compound & space group & theory & cell volume per atom [Å^3/atom] \\
\hline
HfFe4As2 & P42/mnm & DFT-r2SCAN & 13.9 \\